Calculated properties

Formula	Space group	System	Method	Result
Ba$_{3}$Ge$_{2}$Si$_{2}$	Immm, orthorhombic	-	PBEsol	calculated density 5.168 g/cm^3; ⟨d$_{NN}$⟩ 2.847 Å; a 4.134 Å; unit-cell parameter b 4.985 Å; lattice constant c 19.13 Å; average distance from the Si site to its 3 nearest neighbors 2.447 Å
FeGePt$_{2}$	Fm$\bar{3}$m, cubic	-	PBEsol+DMFT	maximum long-time d-shell magnetic moment in the paramagnetic phase 2.726 μB; maximum instantaneous local moment of a d shell 2.867 μB
V6O	P-31m	on the lattice of Fe6O	PBEsol+DMFT	maximum long-time d-shell magnetic moment in the paramagnetic phase 0.273 μB; maximum instantaneous local moment of a d shell 1.899 μB; quasiparticle mass enhancement 1.363
AsIn$_{2}$P	P1, triclinic	-	r2SCAN	a 4.238 Å; unit-cell parameter b 7.342 Å; lattice constant c 8.148 Å; calculated density 5.144 g/cm^3; ⟨d$_{NN}$⟩ 2.582 Å